First-principles data

Compound; Space group; System; Theory; Remark; Result; expt.
Cd2ZnSeTe2(010) surface; Imm2; 8.8 Å film; r2SCAN; -; CBM depth below vacuum 3.93 eV; -
titanium tantalum nitride (TiTaN2); P-3m1; (10-10) facet, 7.6 Å film; PBEsol; -; electronic density of states near the Fermi level (within about 0.2 eV) 0.547 states/eV per atom; -
HfC; P63/mmc; (0001) surface, 11.6 Å film; r2SCAN; -; CBM depth below vacuum 3.52 eV; -
sodium lithium chromium oxide (NaLiCrO4); Cmcm; -; PBEsol; -; formation enthalpy -2.02 eV per atom; -
MoCo; -; (101) film, about 8 Å thick ({111} on the underlying cubic axes), with Ir for the outermost Co; PBE; -; electronic density of states near the Fermi level (within about 0.2 eV) 1.031 states/eV per atom; -
hafnium tungsten titanium oxide (HfWTi2O8); Cmm2; -; PBEsol; -; "electronic density of states near the Fermi level (within about 0.4 eV) 0.419 states/eV per atom; spin polarization ratio near the Fermi energy 29.39 %; max. atomic spin moment ms 0.610 μB"; -
PtCuAl4 intermetallic; Cmme; (110) facet, 6.7 Å film; PBE; -; surface formation energy 1.12 J/m²; -
ordered W0.5Mo0.5SeTe; P3m1; P replacing Se (P_Se) (next to 3 W), 12.5% P; rev-vdW-DF2; -; "lattice parameter a 3.425 Å; lattice constant c 13.33 Å; ⟨dNN⟩ (dopant site, 3-fold coordination) 2.415 Å; lattice volume change on a per-atom basis -1.077 %"; -
ZrSiC2(10-10) surface; P63mc; 5.7 Å film; PBEsol; -; "⟨dNN⟩ 1.901 Å; film thickness (nucleus to nucleus) 5.285 Å; minimum interatomic distance 1.800 Å"; -
InGa5P3As3; Cm; -; revPBE; -; orientationally averaged effective hole mass (harmonic average) 0.177 m_0; -
ordered HgS0.5Te0.5; R3m; -; MACE-MPA-0 (machine-learned potential); -; volume per atom 32.2 Å³/atom; -
WMo2Ni2 intermetallic; C2/m; -; PBE; -; "lattice parameter a 8.804 Å; unit-cell edge length b 2.633 Å; lattice constant c 6.675 Å; density 11.77 g/cm3; ⟨dNN⟩ 2.604 Å; conventional unit cell angle β 115.9 deg"; -
ordered Na0.5Li0.5C; Imm2; Ca replacing Li (Ca_Li), 1 in 8; PET-OMat-S (machine-learned potential); -; ΔE_sub -0.48 eV; -
GaAl2P2As(010) surface; Imm2; 11.7 Å film; r2SCAN; -; CBM depth below vacuum 4.24 eV; -
Cu3Au-type Ag3Au(111) surface; -; 4.8 Å film; PW91; -; E_vac − EF 4.88 eV; -
C2Si; P3m1; (11-20) surface, 4.4 Å film; SCAN; -; E_vac − EF 5.02 eV; -
zinc indium aluminum sulfide (ZnInAlS4); R3m; Ga replacing In (Ga_In), 1 in 4; HSE06@PBE; -; theoretical energy of the lowest unoccupied state relative to the highest occupied state 2.171 eV; -
ordered W0.25Mo0.75O3; Amm2; two-dimensional crystal, 2 layers; rev-vdW-DF2; doubtful; CBM depth below vacuum 8.18 eV; -
Li3Bi intermetallic; -; film, in (0001) orientation,, about 8 Å thick, with Na for the outermost Li; HSE03; -; theoretical minimum direct band gap 0.354 eV; -
hafnium vanadium selenide (Hf2VSe6); -; two-dimensional crystal; MS2; -; "electronic density of states near the Fermi level (within about 0.4 eV) 0.279 states/eV per atom; spin polarization ratio near the Fermi energy 63.76 %; max. atomic spin moment ms 1.386 μB"; -
TiRuO3; R3c; -; r2SCAN+rVV10; -; theoretical band gap Eg 0.62 eV; -
Zr3Ge3N8; C2; neutral Ge vacancy (V_Ge) (site 2 of 2), 28-atom cell, from the pure elements; PET-OMat-S (machine-learned potential); -; formation energy E_f 4.38 eV; -
CuPt-ordered AlGaAs2; R3m; -; PBEsol; -; "lattice parameter a 4.023 Å; lattice constant c 19.70 Å; density 4.450 g/cm3; ⟨dNN⟩ 2.461 Å; minimum interatomic distance 2.459 Å"; -
In4Sn intermetallic; C2/m; (010) facet, 7.1 Å film; PW91; -; electronic density of states near the Fermi level (within about 0.2 eV) 0.601 states/eV per atom; -
Cd5HgSe3Te3(010) surface; Cm; 13.4 Å film; PBE; -; ionisation energy 5.28 eV; -
niobium molybdenum sulfide (NbMo3S8); Imm2; N replacing S (N_S) (site 4 of 4), 6.25% N; r2SCAN; doubtful: the average over energy may be far from the value at the Fermi level itself, and can even change the other way; electronic density of states near the Fermi level (within about 0.4 eV) 0.224 states/eV per atom; -
ordered Zr0.5Ti0.5O2(010) surface; P2/c; 11.0 Å film; rigid-ion Morse (force field); -; surface formation energy 2.83 J/m²; -
BN; P-6m2; sheet, 3 layers; PBE; -; CBM depth below vacuum 1.32 eV; BN (cubic, F-43m): electron affinity = -0.3 eV
TaMo4 intermetallic; R-3m; (0001) facet, 13.7 Å film; PBEsol; -; surface formation energy 3.25 J/m²; -
LiAsSe2(110) surface; C2/m; 16.2 Å film; LDA; -; CBM depth below vacuum 4.99 eV; -
BiSb3S4Br4; Pm; -; r2SCAN+D3(BJ); -; theoretical band gap Eg 1.87 eV; -
ordered Sc0.5Al0.5N(010) surface; C2/m; 7.6 Å film; revPBE; doubtful: it includes the strain energy of another functional's geometry; surface formation energy 2.70 J/m²; -